According to DFT-PBEsol, orthorhombic La2Th2TiN5 in Immm has a calculated Eg of 0.00 eV.

According to r2SCAN+rVV10, rhombohedral TlScTe2 in R-3m has a formation energy per atom of -1.08 eV/atom.